3C-SiC in F-43m, interstitial N, charge +1, 2 unpaired electrons, no free-carrier scattering
functional: r2SCAN + T-matrix and Boltzmann transport
remark: this method missed its lab check on dopants that give free carriers; the defect's scattering is probably a little low; leaves out scattering by the defect's spin or reorientation; may not be converged in the phonon mesh
critical defect concentration for a 10% drop in κL at room temperature: 7e+18 cm^-3
critical defect concentration for a 50% drop in κL at room temperature: 1.4e+20 cm^-3

zincite (ZnO), Ru_Zn center, spin state with total moment 0 μB for defect charge +2 and 1 μB for defect charge +1, metastable form of the defect at charge +1
functional: r2SCAN
remark: this method missed its lab check
double donor level (2+/+) above Ev: 0.99 eV
double donor level (2+/+) below Ec: 0.27 eV

N2_i molecule in a-In-Ga-Zn-O at an In:Ga:Zn atomic ratio of 4:2:3
functional: r2SCAN
remark: a learned potential made the glass; not checked against measurements; a lower hop is often missed; one hop doesn't show how mobile it is
standard deviation of the lowest single-hop N2 migration barrier over void-adjacent sites in charge state 0: 0.58 eV

reaction Cu(CH3)* → Cu* + CH3* on Al/Cu-terminated θ-CuAl2(101)
functional: RPBE//rev-vdW-DF2
remark: this method puts whole depositions too far uphill
ΔE_rxn (species adsorbed separately): -0.34 eV

wurtzite GaN in P63mc, B on Ga's site next to Fe on Ga's site, charge 0, spin 5/2, about C1 symmetry
functional: r2SCAN on HSE06 geometries
spin population summed over all B atoms: 0.01 electrons
spin population summed over all Fe atoms: 4.00 electrons
spin population summed over all Ga atoms: 0.11 electrons
spin population summed over all N atoms: 0.88 electrons

reaction Ir(C2H4)2(acac)* → Ir(CH3C(O)CC(CH3)O)(C2H4)2* + H* on Ir(211) precovered with 7.7 CO per nm², 1.82 nm² cell, acac: acetylacetonate
functional: harmonic transition-state theory on optB88-vdW//rev-vdW-DF2
remark: the same calculation in rev-vdW-DF2 missed its lab check on clean surfaces' barriers; may be too fast, as any rise to the separated fragments isn't counted
log₁₀ of the forward rate constant kf (s⁻¹) at 200 °C: 3.1
log₁₀ of the forward rate constant kf (s⁻¹) at 300 °C: 4.8
log₁₀ of the forward rate constant kf (s⁻¹) at 400 °C: 6.0
log10 γ (reaction probability per gas-phase collision with the surface, no blocking by the layer, 300 °C): -6.0

the reaction SiH3Cl* → SiH2Cl* + H* on Si-terminated MnP-type RhSi(011) (axes b < a < c) precovered with 10.1 F per nm², 1.58 nm² cell
functional: harmonic transition-state theory on rev-vdW-DF2
remark: this method missed its lab check on clean surfaces' barriers; the surface itself rearranges; the layer rearranges into a lower form than its reference; an adsorbed state may be short-lived; the layer has a lower arrangement that the search missed; the saddle has no imaginary mode on a rigid slab; counts from the reactant's rearranged layer; may include a further rebuilding of the surface; the saddle is mainly another motion than the bond's breaking
log₁₀ of the forward rate constant kf (s⁻¹) at 200 °C: 11.1
log₁₀ of the forward rate constant kf (s⁻¹) at 300 °C: 11.2
log₁₀ of the forward rate constant kf (s⁻¹) at 400 °C: 11.2

zircon (ZrSiO4), V_O–F_O pair, charge -2, spin 1/2, about Cs symmetry, nucleus: O with 1 Si at 1.73 Å and 2 Zr at 2.10 to 2.23 Å, 3.89 Å from the atom with the most spin, mean of 2 alike
functional: DD-PBE0 on HSE06 geometries
isotropic ¹⁷O HFCC: -16.2 MHz
¹⁷O dipolar hyperfine coupling T (A∥ = a_iso + 2T): -1.18 MHz
¹⁷O quadrupole coupling constant: -2.86 MHz
∫(ρ↑ − ρ↓) dV over the atom's Voronoi cell: 0.010 electrons

monoclinic HfO2, Cu_i–Sr_Hf pair, charge +2, spin 1/2, about C1 symmetry, nucleus: O with 1 O at 2.09 Å and 4 Hf at 2.15 to 2.45 Å, 2.09 Å from the atom with the most spin
functional: HSE06
p-orbital spin population in the atom's PAW sphere: 0.340 electrons

isolated Pt(ads) on biaxially strained Ti(0001) (ε = −3%, compressive)
functional: PBEsol
remark: probably depends on the cell's size; the program warned about an electronic state; the clean slab's structure differs between functionals
d_min(adatom–Ti) at the lowest-energy adsorption site: 2.44 Å
height above the topmost atom of the clean surface at the most stable adsorption site: 1.36 Å
adatom local spin magnetic moment, magnitude, by Hirshfeld analysis at the energetically most favorable site: 0.00 μB

O diffusion along the coincidence interface of Mo(110) with two sheets of graphene, 16:22 interface supercell, layers twisted by 6.2°, graphene lattice strained -0.1% and -2.6%
functional: rev-vdW-DF2
remark: the same calculation in r2SCAN missed its lab check; an idealized interface; the path in the bulk is nearly flat, and its top is unsure
minimum activation energy over directions, referenced to bulk diffusion: 1.65 eV
Qgb,min − Q_bulk + E_seg: -1.27 eV

adsorbate-free Rh(111), W atom (bonded to 6 Cl, and to Rh of the surface) of intact adsorbed WCl6, surface concentration Γ = 1.01 nm⁻²
functional: r2SCAN on r2SCAN+rVV10 geometries
remark: at best metastable, as a reacted form is lower
net Bader charge of the tungsten atom in the ground state: 1.93 e
q_Bader(W) with the core hole (hole charge included): 1.48 e
increase in the adsorbate's Bader electron population with the core hole (an overestimate of the charge transfer): 1.18